crystal & system & theory & remark & result \\
\hline
Ga substituted at the Ru position in non-crystalline Ru$_{46}$W$_{28}$N$_{26}$ & mean over sites & PBEsol on r2SCAN geometries & not checked against measurements; a learned potential made the glass; only 1 site gave a value; sites were chosen for an easy hop of the host's atom & barrier to jump into a neighbouring Ru vacancy 0.20 eV; activation energy offset from ruthenium self-diffusion by vacancy hopping (migration energy difference minus vacancy binding energy) -0.67 eV \\
Hf on Ru's site in amorphous Ru50Zr50 & mean over sites & DFT (r2SCAN) & not checked against measurements; a learned potential made the glass; only 2 sites gave a value; sites were chosen for an easy hop of the host's atom & barrier to jump into a neighbouring Ru vacancy 1.01 eV \\